{"compound": "CFe3Sc", "space_group": "Pm-3m", "method": "r2SCAN", "atomic volume [Å^3/atom]": 12}
{"compound": "PaTaMn2H6", "space_group": "R-3m", "method": "r2SCAN", "atomic volume [Å^3/atom]": 8}
{"compound": "C2H4LiN5O6", "space_group": "C2/c", "method": "r2SCAN+rVV10", "atomic volume [Å^3/atom]": 10}
{"compound": "InNbNi2", "space_group": "Fm-3m", "method": "r2SCAN", "atomic volume [Å^3/atom]": 14}
{"compound": "Al5Ru", "space_group": "I4/mcm", "method": "r2SCAN", "atomic volume [Å^3/atom]": 17}
{"compound": "CoPd5Se12", "space_group": "C2/m", "method": "r2SCAN+rVV10", "atomic volume [Å^3/atom]": 20}
{"compound": "GeY", "space_group": "Pnma", "method": "r2SCAN", "atomic volume [Å^3/atom]": 23}
{"compound": "CFeZr", "space_group": "P-62m", "method": "r2SCAN", "atomic volume [Å^3/atom]": 12}